Calculated properties

[DFT-HSE06] Zn2ScGaO5 (R3m): computed lowest direct bandgap = 3.86 eV, ρ = 5.25 g/cm³, E_compound − E_competing phases = 28 meV atom⁻¹
[DFT-HSE06] K2S3 (Cmc21): computed lowest direct bandgap = 2.42 eV
[DFT-HSE06] BiMnTe2I (P3m1): computed lowest direct bandgap = 1.93 eV
[DFT-HSE06] Li2GeF6 (Fm-3m): computed lowest direct bandgap = 8.34 eV, ρ = 3.09 g/cm³, E_compound − E_competing phases = 256 meV atom⁻¹
[DFT-HSE06] KSi2N3 (C2/c): computed lowest direct bandgap = 5.26 eV, ρ = 3.13 g/cm³, E_compound − E_competing phases = 14 meV atom⁻¹
[DFT-HSE06] K2PdH4F8 (P-1): computed lowest direct bandgap = 4.15 eV
[DFT-HSE06] Na2PbCl6 (P-31m): computed lowest direct bandgap = 2.33 eV
[DFT-HSE06] GaTeBr (Pnnm): computed lowest direct bandgap = 2.92 eV